crystal, symmetry, case, functional, remark, result
free pair of neutral oxygen and iodine atoms, -, "lowest-energy state found, classical scattering from the repulsive branch, as a function of c.m. collision energy", scalar-relativistic MP2, not checked against measurements, MTCS at 100 eV 3.17 Å²; MTCS at 300 eV 1.91 Å²; MTCS at 1000 eV 0.923 Å²; MTCS at 3000 eV 0.421 Å²
methanol adsorbed on clean Rh(111), -, "adsorbed as the whole molecule, 1.01 per square nanometre", RPBE, -, shortest bond from adsorbate O to surface Rh 2.43 Å
cubic InP, F-43m, "arsenic on the phosphorus sublattice at the In-core 90° Shockley partial dislocation, Burgers vector 1/6⟨112⟩, line along ⟨110⟩, glide plane (111), core structure: glide set, with the double-period reconstruction, one defect per 16.7 Å of line", HSE06 on r2SCAN geometries, not checked against measurements, equilibrium charge state q at the dislocation core for EF = E_VBM + 64% of Eg 0.00 e; most stable charge state in the bulk with the Fermi level 64% of the way up the gap 0.00 e
nitrogen substituting for oxygen in amorphous gallium zinc oxide with Ga:Zn = 1:5, -, "in place of an O atom that was bonded to four Zn atoms at 1.89, 1.94, 1.96 and 2.19 Å", HISS, "a learned potential made the glass; not checked against measurements, and a related check on crystals missed; a single hole may be bound too weakly; one site in one model", E_CBM - E(+1/0) 1.30 eV; E_CBM - E(0/-1) 1.31 eV; E(+1/0) - E_VBM 2.20 eV; E(0/-1) - E_VBM 2.19 eV